DFT results

| crystal | system | functional | remark | change in adsorbate binding energy from the clean surface (positive = weakened, negative = strengthened) [eV] |
|---|---|---|---|---|
| (CH3)3CNH2(ad) on a Rh(111) slab preloaded with 1.9 acac ligands per nm² | 1.57 nm² cell, acac: acetylacetonate | rev-vdW-DF2 | this method missed its lab check on clean surfaces; the clean surface's cell may differ in width | 0.05 |
| COOH on the (0001) face of ruthenium precovered by 1,3-cyclohexadiene at 1.9 per nm² | 1.59 nm² cell, chd: 1,3-cyclohexadiene | RPBE//rev-vdW-DF2 | the same calculation in rev-vdW-DF2 missed its lab check on clean surfaces; the clean surface's cell may differ in width | 0.17 |